DFT results

## rhombohedral FeBiO3 (space group R3c), -1% biaxial strain in the (10-10) plane
DFT-PBE results
remark: not the ground state
DOS near E_F (about ±0.2 eV): 0.614 states/eV per atom
spin polarization ratio near the Fermi energy: -54.73 %
largest local magnetic moment (spin contribution): 3.301 μB
elastic strain energy: 1.321 meV atom⁻¹
average in-plane stress (σ_xx + σ_yy)/2 (tensile > 0): -1.280 GPa
expt.: unstrained FeBiO3 (R3c): ordered moment = 3.8 μB (for Fe, approximate)

## LuRh2Mn (space group Fm-3m)
DFT-PBEsol results
DOS near E_F (about ±0.2 eV): 0.457 states/eV per atom
⟨v_F⟩: 3.046 10⁵ m/s
spin polarization ratio near the Fermi energy: 45.84 %
largest local magnetic moment (spin contribution): 3.709 μB

## Ta2W2C3N (space group Fmm2)
DFT-r2SCAN results
DOS near E_F (about ±0.2 eV): 0.363 states/eV per atom

## Sn2MoS3Se3 (space group P3m1)
LAK results
remark: doubtful
DOS near E_F (about ±0.2 eV): 0.168 states/eV per atom

## WNb2TaC4 (space group R3m)
DFT-PBEsol results
DOS near E_F (about ±0.2 eV): 0.354 states/eV per atom

## In2Cu (space group P-3m1), at 4 GPa
RPBE results
DOS near E_F (about ±0.2 eV): 0.331 states/eV per atom
⟨v_F⟩: 10.86 10⁵ m/s

## HfCr2CN2 (space group I4/mmm)
DFT-PBE results
remark: not the ground state
DOS near E_F (about ±0.2 eV): 0.610 states/eV per atom
spin polarization ratio near the Fermi energy: 60.88 %
largest local magnetic moment (spin contribution): 2.230 μB

## Cs2TeBrF6 (space group Fm-3m)
DFT (LDA) results
DOS near E_F (about ±0.2 eV): 0.402 states/eV per atom

## marcasite-type CoTe2
rev-vdW-DF2 results
DOS near E_F (about ±0.2 eV): 0.878 states/eV per atom

## HgMnSSe (space group R3m), on the lattice of CdMnSSe
AM05 results
DOS near E_F (about ±0.2 eV): 0.583 states/eV per atom
⟨v_F⟩: 4.022 10⁵ m/s
spin polarization ratio near the Fermi energy: -0.60 %
largest local magnetic moment (spin contribution): 3.883 μB

## LaIrSi3 (space group I4mm), -1.5% biaxial strain in the (110) plane
vdW-DF-cx results
DOS near E_F (about ±0.2 eV): 0.326 states/eV per atom
elastic strain energy: 6.130 meV atom⁻¹
average in-plane stress (σ_xx + σ_yy)/2 (tensile > 0): -3.659 GPa

## FeAl3 (space group Pm-3m), -3.6% biaxial strain in the (110) plane
rev-vdW-DF2 results
remark: doubtful
DOS near E_F (about ±0.2 eV): 0.713 states/eV per atom
⟨v_F⟩: 3.630 10⁵ m/s
elastic strain energy: 29.77 meV atom⁻¹
average in-plane stress (σ_xx + σ_yy)/2 (tensile > 0): -9.961 GPa

## CuLiB2Si2 (space group P-3m1)
TPSS results
DOS near E_F (about ±0.2 eV): 0.163 states/eV per atom

## CuBa (space group Pm-3m)
PBE+SOC results
DOS near E_F (about ±0.2 eV): 0.967 states/eV per atom
⟨v_F⟩: 5.058 10⁵ m/s
energy difference ΔE with respect to the P63/mmc phase: 143.7 meV atom⁻¹

## MgSn (space group Fm-3m)
DFT-PBEsol results
DOS near E_F (about ±0.2 eV): 0.602 states/eV per atom
⟨v_F⟩: 9.867 10⁵ m/s

## NiPdGeSi (space group P2_1/m)
DFT-r2SCAN results
DOS near E_F (about ±0.2 eV): 0.351 states/eV per atom

## Ta3WC4 (space group R-3m), -2% uniaxial strain along [0001]
DFT-PBEsol results
DOS near E_F (about ±0.2 eV): 0.337 states/eV per atom
elastic strain energy: 6.295 meV atom⁻¹
σ (uniaxial, tension positive): -9.087 GPa

## VTiGe2 (space group Cmmm)
SCAN results
DOS near E_F (about ±0.2 eV): 0.614 states/eV per atom
⟨v_F⟩: 3.534 10⁵ m/s

## TiMoPt2Ni2 (space group C2/m)
DFT-PBE results
DOS near E_F (about ±0.2 eV): 0.795 states/eV per atom

## PbSiC2 (space group Pmm2), at 2 GPa
rev-vdW-DF2 results
DOS near E_F (about ±0.2 eV): 0.311 states/eV per atom
⟨v_F⟩: 8.063 10⁵ m/s

## HfTa3NbC5 (space group Imm2), +1.5% biaxial strain in the (001) plane
rSCAN results
DOS near E_F (about ±0.2 eV): 0.278 states/eV per atom

## PbGeO3 (space group Pm-3m)
DFT-PBEsol results
remark: doubtful
DOS near E_F (about ±0.2 eV): 0.015 states/eV per atom

## GaAl7 (space group Cmmm), -3% uniaxial strain along [010], other dimensions held
DFT-PBEsol results
DOS near E_F (about ±0.2 eV): 0.411 states/eV per atom

## MoSnSe2Te2 (space group P-6m2)
DFT-PBEsol results
DOS near E_F (about ±0.2 eV): 0.326 states/eV per atom